{"compound": "rhombohedral ordered Mg₀.₂₅Cd₀.₇₅CO₃", "space_group": "#148", "method": "HSE", "computed E_g [eV]": 5.02}